First-principles data

[r2SCAN meta-GGA] FeCoB2 (iron cobalt boride) (No. 31): optical dielectric constant (real part, 633 nm) = -0.43, imaginary part of the dielectric function at 633 nm = 23